First-principles data

- an As dangling bond (backed by two Ga) near the interface of Al2O3 on As-terminated GaAs(001), 0.7 Å into the GaAs from interface 1, the upper As-terminated (001) face of GaAs against Al2O3: TASK (remark: one site in one model; shallow levels aren't counted) most stable defect charge state with the Fermi energy at the valence-band maximum of GaAs 1 e, stable charge state for the Fermi level at the GaAs conduction band minimum -1 e
- Ga on As's site near the interface of pseudomorphic Al0.25Ga0.75As on GaAs(001), 4.9 Å into the Al0.25Ga0.75As from interface 1, at a site bonded to 1 Al + 3 Ga: r²SCAN (remark: one site in one model; shallow levels aren't counted) most stable defect charge state with the Fermi energy at the valence-band maximum of GaAs 0.00 e, stable charge state for the Fermi level at the GaAs conduction band minimum -2 e
- a Ga dangling bond (backed by three As) near the interface of HfO2 on GaAs(110), 0.9 Å into the GaAs from interface 2, the lower (110) face of GaAs against HfO2: r²SCAN (remark: one site in one model; shallow levels aren't counted) most stable defect charge state with the Fermi energy at the valence-band maximum of GaAs 1 e, stable charge state for the Fermi level at the GaAs conduction band minimum 0.00 e